Computed values

compound; space group; case; functional; remark; result
amorphous indium gallium zinc oxide with an atomic ratio of In:Ga:Zn = 5:1:6; -; O atom (bonded to 1 In, 1 Ga and 2 Zn at 1.92 to 2.15 Å), defect-free quenched configuration #2; r²SCAN with semicore states; "such values missed their lab check; a learned potential made the glass"; quadrupole coupling C_Q of ¹⁷O -2.00 MHz
H-passivated GaN(0001) (2×2) surface with N adatoms; -; neutral O atom on N's site, surface cell area 1.05 nm²; rev-vdW-DF2//r²SCAN+rVV10; "r2SCAN+rVV10 missed its lab check; the polar slab has an unscreened field"; "segregation energy from the sixth atomic layer to the second atomic layer (negative if favourable) -0.62 eV; segregation energy from the sixth atomic layer to the fourth atomic layer (negative if favourable) -0.26 eV"
*SiH2F2 → *SiH2F + *F over W(110); -; -; rev-vdW-DF2; "this method missed its lab check; it probably has a faster way to split"; "activation barrier from the adsorbed reactant 0.41 eV; energy of the transition state relative to the gas-phase reactant -1.86 eV"
a-InGaZnO4 at a surface coverage of 6.9 OH/nm²; -; reaction O-H* + AlMe2(OiPr) → O-AlMe(OiPr)* + CH4 (first ligand exchange), 1.16 nm² surface cell; HSE06-D3(BJ)//r²SCAN+rVV10; "not checked against measurements; one patch of a glass that a learned potential made"; "reaction energy (from the separated reactants to the separated products) -3.64 eV; reaction energy (from the separated reactants to the adsorbed products, before desorption) -3.81 eV; desorption energy of the gaseous product 0.17 eV"
bare RuAl (110) substrate; -; "C atom (bonded to 3 H and C; one of 3 alike) of intact adsorbed AlEt3, areal coverage of 1.00 per square nanometer"; r²SCAN ΔSCF on r²SCAN+rVV10 geometries; not checked against measurements; "core-level C 1s binding-energy shift (relative to C bonded to 3 H and C in gaseous AlEt3, after adding the adsorbate-free surface's work function) -1.49 eV; initial-state part of the C 1s shift (relative to C bonded to 3 H and C in gaseous AlEt3, after adding the adsorbate-free surface's work function) 1.19 eV; final-state (screening) part of the C 1s shift (relative to C bonded to 3 H and C in gaseous AlEt3, after adding the adsorbate-free surface's work function) -2.68 eV"
amorphous ternary oxide containing indium and gallium in a mole ratio of 1 to 1; -; "O atom (neighbours Ga at 1.86 Å (which has 4 O), Ga at 1.90 Å (4 O), Ga at 1.92 Å (4 O); 2.61 Å from the defect) at an O vacancy (charge 0; the missing O was bonded to 2 In and 1 Ga; nearest metals In at 1.6 Å, In at 1.8 Å, Ga at 2.2 Å, Ga at 3.6 Å and Ga at 3.7 Å)"; HSE06 ΔSCF on r²SCAN geometries; "not checked against measurements; a learned potential made the glass"; core-level O 1s binding-energy shift (relative to its element's mean in the defect-free film) 1.23 eV
monoclinic ZrO2 (P21/c); -; epitaxially strained to the (111) plane of the polar phase at +3% biaxial strain, in its own lowest-energy orientation; r2SCAN; not checked against measurements; energy relative to the polar Pca21 film -49.0 meV per formula unit
a-SiO2 with a surface OH coverage of 4.1 per nm²; -; "reaction O-H* + Hf(NMe2)4 → O-Hf(NMe2)3* + HNMe2 (Hf(NMe2)4 = tetrakis(dimethylamido)hafnium) at a full inhibitor layer of benzotriazole (bound by benzotriazole + OH* → C6H4N3* + H2O; 2.1 per nm²), A = 1.45 nm², P = 10 Pa"; transition-state theory on r²SCAN+rVV10; "not checked against measurements; one patch of a glass that a learned potential made; the slab has a lower form; with estimated vibrations"; "Arrhenius activation energy of the reaction from the adsorbed state (250 °C) 0.47 eV; log10 of the prefactor of the reaction from the adsorbed state in s⁻¹ (250 °C) 10.5; log10 of the rate constant of the reaction from the adsorbed state in s⁻¹ (250 °C) 6.0; log10 of the reverse rate constant in s⁻¹ (250 °C) -3.5; Arrhenius activation energy of desorption of the gaseous product (250 °C) 0.57 eV; log10 of the prefactor of desorption of the gaseous product in s⁻¹ (250 °C) 16.2"
intermediate in the aqueous cleavage of the Si-C bond of Si(CH2SiH3)(OH)2-CH2SiH3 (a cluster model of SiC or SiCO) by acid hydrolysis with H3O⁺; -; "3 further explicit waters, etchant at 1 mol/L, direct path with no adduct; at this point: with the bond whole"; B3LYP-D4/C-PCM; -; Si-C distance (bond to the leaving group) 2.358 Å
OsSi; Pm-3m; silicon-site vacancy (V(Si)); PBEsol; the same calculation in r2SCAN missed its lab check on diffusion in compounds; effective formation energy (stoichiometric crystal at 300 °C) 1.19 eV
Al3Ti; I4/mmm; aluminum interstitial (Al(i)), Strukturbericht D0_22; PBEsol + transition-state theory with r²SCAN vibrations; the same calculation in r2SCAN missed its lab check on diffusion in compounds; log10 of the defect's own diffusion coefficient in cm²/s at 300 °C (in the basal plane) -11.0
H-passivated AlN(000-1); -; "reaction Al(CH3)3(g) + H* → Al(CH3)2* + CH4(g) (exchange with a surface group; the molecule's C atom bonds to the surface group's H atom, and the rest of the molecule stays on the surface) at a surface N atom, H-covered to 0.75 monolayer, 1.00 nm² periodic surface cell"; r²SCAN+rVV10; not checked against measurements; "adsorption energy before reaction (negative if bound) -2.25 eV; reaction energy (from the separated reactants to the separated products) -1.67 eV; reaction energy (from the separated reactants to the adsorbed products, before desorption) -1.86 eV; desorption energy of the gaseous product 0.19 eV"
Si3Ge:Te (P-4m2, 12.5% of Ge sites, [Te] = 1.5×10²¹ cm⁻³); -; neutral dopants arranged periodically in an ordered alloy, fixed undoped r2SCAN cell, without spin-orbit interaction; r2SCAN; not checked against measurements; number of free electrons per dopant 2
otherwise H-passivated Si(001)-(2×1) surface; -; band of the symmetric Si-H stretch of SiH3 bonded to Ge (one mode per cell) at the reacting site after the step SiH3Cl(g) → SiH3* + Cl* (at the two atoms of one dimer (bare Ge and bare Ge)), 2.4 nm² supercell; rev-vdW-DF2; the product may have lower forms; harmonic wavenumber 2131 cm-1
Σ29 (520)[001] symmetric tilt grain boundary in fluorite CoSi2; -; -; r2SCAN; not checked against measurements; "grain boundary energy 1.28 J/m²; excess volume per area 0.24 Å"
single tin atom substituted into the ruthenium lattice 4.2 Å beneath the (0001) face; -; -; rev-vdW-DF2; -; "height of Sn above the clean surface's top atoms -4.18 Å; displacement of Sn from the lattice site 0.01 Å; distance from Sn to the nearest Ru 2.73 Å; Bader charge of Sn 0.56 e; largest displacement of a host atom 0.12 Å"